Computed values

Task: estimate the r²SCAN result for MgRh2Sn2 [P4/mbm].
Answer: plasma frequency 3.49 eV, rms Fermi velocity 5.92 ×10⁵ m/s, resistivity times mean free path 25.6 ×10⁻¹⁶ Ω m², lowest plasma frequency 3.18 eV, highest plasma frequency 4.03 eV and resistivity times mean free path along best axis 19.0 ×10⁻¹⁶ Ω m²

Task: estimate the r²SCAN result for Fe2Co3Ir4 [C2/m].
Answer: plasma frequency 4.09 eV, rms Fermi velocity 3.12 ×10⁵ m/s, resistivity times mean free path 10.3 ×10⁻¹⁶ Ω m², lowest plasma frequency 3.13 eV, highest plasma frequency 4.87 eV and resistivity times mean free path along best axis 7.57 ×10⁻¹⁶ Ω m²

Q: What does r²SCAN give for PtIrGe4 [I41/amd, tetragonal]?
A: The plasma frequency is 5.05 eV, the rms Fermi velocity is 8.98 ×10⁵ m/s, the resistivity times mean free path is 19.2 ×10⁻¹⁶ Ω m², the lowest plasma frequency is 4.84 eV, the highest plasma frequency is 5.43 eV and the resistivity times mean free path along best axis is 17.0 ×10⁻¹⁶ Ω m².

Task: estimate the r²SCAN result for Er2Au2Sn [P42/mnm].
Answer: plasma frequency 3.25 eV, rms Fermi velocity 5.55 ×10⁵ m/s, resistivity times mean free path 28.5 ×10⁻¹⁶ Ω m², lowest plasma frequency 2.81 eV, highest plasma frequency 3.99 eV and resistivity times mean free path along best axis 17.9 ×10⁻¹⁶ Ω m²

Q: What does r²SCAN give for CuTa5 [C2/m, monoclinic]?
A: The plasma frequency is 4.70 eV, the rms Fermi velocity is 4.29 ×10⁵ m/s, the resistivity times mean free path is 10.2 ×10⁻¹⁶ Ω m², the lowest plasma frequency is 3.44 eV, the highest plasma frequency is 5.78 eV and the resistivity times mean free path along best axis is 6.61 ×10⁻¹⁶ Ω m².

Task: estimate the r²SCAN result for YScGa4 [F-43m].
Answer: plasma frequency 4.14 eV, rms Fermi velocity 6.03 ×10⁵ m/s and resistivity times mean free path 18.3 ×10⁻¹⁶ Ω m²

Task: estimate the r²SCAN result for Cu3Pt6Ti [P21/m, monoclinic].
Answer: plasma frequency 3.28 eV, rms Fermi velocity 3.34 ×10⁵ m/s, resistivity times mean free path 16.9 ×10⁻¹⁶ Ω m², lowest plasma frequency 3.02 eV, highest plasma frequency 3.63 eV and resistivity times mean free path along best axis 14.1 ×10⁻¹⁶ Ω m²

Task: estimate the r²SCAN result for Al4Mn2Sc [I4/mmm, tetragonal].
Answer: plasma frequency 2.97 eV, rms Fermi velocity 3.24 ×10⁵ m/s, resistivity times mean free path 19.0 ×10⁻¹⁶ Ω m², lowest plasma frequency 2.90 eV, highest plasma frequency 3.12 eV and resistivity times mean free path along best axis 17.4 ×10⁻¹⁶ Ω m²

Q: What does r2SCAN+rVV10 give for FeY3Te [P21/m, monoclinic]?
A: The plasma frequency is 1.58 eV, the rms Fermi velocity is 1.87 ×10⁵ m/s, the resistivity times mean free path is 39.4 ×10⁻¹⁶ Ω m², the lowest plasma frequency is 0.93 eV, the highest plasma frequency is 2.06 eV and the resistivity times mean free path along best axis is 24.5 ×10⁻¹⁶ Ω m².

Q: What does r²SCAN give for Ga5Co6Ge [Cmmm, orthorhombic]?
A: The plasma frequency is 4.24 eV, the rms Fermi velocity is 5.66 ×10⁵ m/s, the resistivity times mean free path is 16.5 ×10⁻¹⁶ Ω m², the lowest plasma frequency is 3.87 eV, the highest plasma frequency is 4.84 eV and the resistivity times mean free path along best axis is 12.5 ×10⁻¹⁶ Ω m².

Task: estimate the r²SCAN result for DyNiGe2 [Cmcm].
Answer: plasma frequency 4.56 eV, rms Fermi velocity 5.89 ×10⁵ m/s, resistivity times mean free path 15.2 ×10⁻¹⁶ Ω m², lowest plasma frequency 3.54 eV, highest plasma frequency 5.07 eV and resistivity times mean free path along best axis 12.8 ×10⁻¹⁶ Ω m²

Q: What does r²SCAN give for AuCu2Pd5 [I4/mmm, tetragonal]?
A: The plasma frequency is 5.59 eV, the rms Fermi velocity is 4.63 ×10⁵ m/s, the resistivity times mean free path is 8.36 ×10⁻¹⁶ Ω m², the lowest plasma frequency is 5.39 eV, the highest plasma frequency is 5.68 eV and the resistivity times mean free path along best axis is 8.13 ×10⁻¹⁶ Ω m².

Task: estimate the r²SCAN result for Rh2Ni2Co3 [C2/m, monoclinic].
Answer: plasma frequency 5.10 eV, rms Fermi velocity 3.78 ×10⁵ m/s, resistivity times mean free path 9.43 ×10⁻¹⁶ Ω m², lowest plasma frequency 4.62 eV, highest plasma frequency 5.59 eV and resistivity times mean free path along best axis 8.40 ×10⁻¹⁶ Ω m²

Q: What does r²SCAN give for Ag2PtMg3 [P-3m1, trigonal]?
A: The plasma frequency is 7.18 eV, the rms Fermi velocity is 10.8 ×10⁵ m/s, the resistivity times mean free path is 10.6 ×10⁻¹⁶ Ω m², the lowest plasma frequency is 7.04 eV, the highest plasma frequency is 7.25 eV and the resistivity times mean free path along best axis is 10.3 ×10⁻¹⁶ Ω m².

Q: What does r²SCAN give for WTa [C2/m, monoclinic]?
A: The plasma frequency is 6.84 eV, the rms Fermi velocity is 6.90 ×10⁵ m/s, the resistivity times mean free path is 7.78 ×10⁻¹⁶ Ω m², the lowest plasma frequency is 6.12 eV, the highest plasma frequency is 7.35 eV and the resistivity times mean free path along best axis is 6.59 ×10⁻¹⁶ Ω m².

Task: estimate the r2SCAN+rVV10 result for SnY6Ge2Te3 [C2/m, monoclinic].
Answer: plasma frequency 1.70 eV, rms Fermi velocity 4.99 ×10⁵ m/s, resistivity times mean free path 88.8 ×10⁻¹⁶ Ω m², lowest plasma frequency 1.60 eV, highest plasma frequency 1.87 eV and resistivity times mean free path along best axis 77.6 ×10⁻¹⁶ Ω m²

Q: What does r²SCAN give for AlMn2Si [Pmmm, orthorhombic]?
A: The plasma frequency is 3.66 eV, the rms Fermi velocity is 4.18 ×10⁵ m/s, the resistivity times mean free path is 17.4 ×10⁻¹⁶ Ω m², the lowest plasma frequency is 2.43 eV, the highest plasma frequency is 4.46 eV and the resistivity times mean free path along best axis is 12.2 ×10⁻¹⁶ Ω m².

Q: What does r²SCAN give for Ga4Ca2Ba [Immm, orthorhombic]?
A: The plasma frequency is 2.96 eV, the rms Fermi velocity is 3.88 ×10⁵ m/s, the resistivity times mean free path is 23.1 ×10⁻¹⁶ Ω m², the lowest plasma frequency is 2.49 eV, the highest plasma frequency is 3.58 eV and the resistivity times mean free path along best axis is 15.9 ×10⁻¹⁶ Ω m².

Q: What does r²SCAN give for GaSr2Si2 [C2/m, monoclinic]?
A: The plasma frequency is 2.28 eV, the rms Fermi velocity is 3.79 ×10⁵ m/s, the resistivity times mean free path is 38.7 ×10⁻¹⁶ Ω m², the lowest plasma frequency is 1.55 eV, the highest plasma frequency is 2.88 eV and the resistivity times mean free path along best axis is 25.2 ×10⁻¹⁶ Ω m².

Q: What does r²SCAN give for CoCrB3 [Cmcm, orthorhombic]?
A: The plasma frequency is 2.63 eV, the rms Fermi velocity is 2.41 ×10⁵ m/s, the resistivity times mean free path is 18.4 ×10⁻¹⁶ Ω m², the lowest plasma frequency is 2.22 eV, the highest plasma frequency is 3.21 eV and the resistivity times mean free path along best axis is 13.7 ×10⁻¹⁶ Ω m².

Q: What does r²SCAN give for MgCaSr [I4mm, tetragonal]?
A: The plasma frequency is 4.31 eV, the rms Fermi velocity is 4.92 ×10⁵ m/s, the resistivity times mean free path is 14.9 ×10⁻¹⁶ Ω m², the lowest plasma frequency is 4.31 eV, the highest plasma frequency is 4.32 eV and the resistivity times mean free path along best axis is 14.5 ×10⁻¹⁶ Ω m².

Q: What does r²SCAN give for SnAlPb2S5 [Cmc21, orthorhombic]?
A: The plasma frequency is 1.77 eV, the rms Fermi velocity is 3.16 ×10⁵ m/s, the resistivity times mean free path is 53.9 ×10⁻¹⁶ Ω m², the lowest plasma frequency is 1.56 eV, the highest plasma frequency is 2.12 eV and the resistivity times mean free path along best axis is 39.6 ×10⁻¹⁶ Ω m².

Task: estimate the r²SCAN result for La2ScAl [P21/m].
Answer: plasma frequency 2.12 eV, rms Fermi velocity 2.05 ×10⁵ m/s, resistivity times mean free path 24.7 ×10⁻¹⁶ Ω m², lowest plasma frequency 1.78 eV, highest plasma frequency 2.27 eV and resistivity times mean free path along best axis 21.9 ×10⁻¹⁶ Ω m²

Task: estimate the r²SCAN result for Ga2Ru2CaC [P4/mmm, tetragonal].
Answer: plasma frequency 3.56 eV, rms Fermi velocity 5.83 ×10⁵ m/s, resistivity times mean free path 23.4 ×10⁻¹⁶ Ω m², lowest plasma frequency 3.54 eV, highest plasma frequency 3.58 eV and resistivity times mean free path along best axis 22.0 ×10⁻¹⁶ Ω m²